DFT results

Ag8SnGe3 (P1) by SevenNet-l3i5 (machine-learned potential) => bulk modulus B0 79 GPa
monoclinic Al4N3P (Cm, #8) by PET-OMat-S (machine-learned potential) => bulk modulus B0 143 GPa
monoclinic CaAgGaTe3 (Cm, #8) by PET-MAD-S 1.6 (machine-learned potential) (remark: doubtful: the cell is unstable against strain in DFT) => bulk modulus B0 36 GPa
orthorhombic NbMo2Al (Ama2, #40) by PET-MAD-S 1.6 (machine-learned potential) => bulk modulus B0 177 GPa
tetragonal Ba3SrIn4N4 (I4mm, #107) by DFT-PBEsol => bulk modulus B0 55 GPa
SrGa3Al (I4mm) by DFT-PBEsol => bulk modulus B0 57 GPa
cubic gallium antimonide by DFT (r2SCAN) => bulk modulus B0 53 GPa; vs measured: bulk modulus 56.4 GPa (single crystal, 298 K, from single-crystal elastic constants)
tetragonal Cd4ZnTe5 (I-4m2, #119) by DFT-PBEsol => bulk modulus B0 43 GPa
As2SO (P-1) by rVV10 => bulk modulus B0 23 GPa
tetragonal CsKNa2S2 (P4mm, #99) by DFT-PBEsol => bulk modulus B0 24 GPa
trigonal Sc3GaAl2N6 (P-3m1, #164) by DFT-PBEsol => bulk modulus B0 229 GPa
cubic CrCu4In (F-43m, #216) by DFT (r2SCAN) => bulk modulus B0 127 GPa
monoclinic NaTlSe2S (Cm, #8) by PET-OMAD-S (machine-learned potential) (remark: doubtful: it relaxed to a cell whose proportions differ from the given one's by over 8%) => bulk modulus B0 19 GPa
monoclinic KNa2POS3 (Cm, #8) by hybrid DFT (HSE06) => bulk modulus B0 24 GPa
monoclinic AuAs (P2_1/m, #11) by DFT-PBEsol => bulk modulus B0 122 GPa
tetragonal AgCuZnGeS4 (I-4, #82) by PET-MAD-S 1.6 (machine-learned potential) => bulk modulus B0 69 GPa